reaction Ru(CH2CHCHCH2)(PhEt)* → Ru(cyclo[C(CHCH3)CHCHCHCHCH])(CH2CHCHCH2)* + H* on Ru(0001) precovered with 7.5 CO per nm², 1.59 nm² cell, PhEt: ethylbenzene; harmonic transition-state theory on RPBE//rev-vdW-DF2 (remark: an adsorbate's ring lies on the surface, and has nearly left its metal; an adsorbed state may be short-lived; may be too fast, as any rise to the separated fragments isn't counted; the reactant is unbound in this method, so this means little); 200 °C forward rate constant, log10(k/s⁻¹) 6.2; 300 °C forward rate constant, log10(k/s⁻¹) 7.5; 400 °C forward rate constant, log10(k/s⁻¹) 8.4
the reaction CH3CH2I* → C2H5* + I* on Rh(111) precovered with 3.0 CH2CHCH2 per nm², 1.01 nm² cell; harmonic transition-state theory on rev-vdW-DF2 (remark: this method missed its lab check on clean surfaces' barriers); 200 °C forward rate constant, log10(k/s⁻¹) 7.6; 300 °C forward rate constant, log10(k/s⁻¹) 8.4; 400 °C forward rate constant, log10(k/s⁻¹) 8.9; log10(k_rev/s⁻¹) at 300 °C, per site at unit coverages -3.1